Computed values

Crystal, System, Method, Remark, Result
(CH3)3CNH2 adsorbed on the (0001) surface of Ru precovered with 3.1 Me-amd per nm², "1.59 nm² cell, Me-amd: N,N'-dimethylacetamidinate", rev-vdW-DF2, -, net Bader charge on the adsorbate 0.01 e; work function change on adsorption -0.07 eV; highest harmonic wavenumber of the adsorbate 3417 cm-1
Zn-precovered Mo(110) (14.3 Zn per nm²) with adsorbed MoOCl3, slab area 1.12 × 10⁻¹⁴ cm² per cell, rev-vdW-DF2, -, net Bader charge on the adsorbate -0.87 e; work function change on adsorption 0.50 eV; highest harmonic wavenumber of the adsorbate 986 cm-1
CH3O adsorbed on Ir(111) precovered with 2.9 PF3 per nm², 1.03 nm² cell, rev-vdW-DF2, -, net Bader charge on the adsorbate -0.38 e; work function change on adsorption -0.32 eV; highest harmonic wavenumber of the adsorbate 3019 cm-1
CH3CH2O adsorbed on the Rh(111) surface with 1.9 preadsorbed acetylacetonate ligands per nm², "1.57 nm² cell, acac: acetylacetonate", rev-vdW-DF2, -, net Bader charge on the adsorbate -0.43 e; work function change on adsorption -0.21 eV; highest harmonic wavenumber of the adsorbate 3003 cm-1
MoCl5 adsorbed on silicon (100)-(2×1) terminated with one F per dimer atom, "intact molecule, surface coverage 0.85 nm^-2", r2SCAN+rVV10, "at best metastable, as a reacted form is lower in r2SCAN+rVV10", net Bader charge on the adsorbate 0.02 e; vacuum level shift on adsorption -0.48 eV; magnitude of the adsorbate's Hirshfeld spin moment 1.00 μB